Q: What does PBEsol give for Ti migration in bulk Ir (remark: the same calculation in r2SCAN missed its lab check)?
A: The vacancy-mediated migration barrier of substitutional Ti on Ir sites, as an Ti–vacancy pair is 2.97 eV.